With r²SCAN, we obtain for orthorhombic BaAgGe (space group Imm2, no. 44) an absorption of a small sphere in water (400 to 700 nm) of 13 μm²/μm³ and an absorption of a small sphere in water (700 to 1350 nm) of 3.6 μm²/μm³.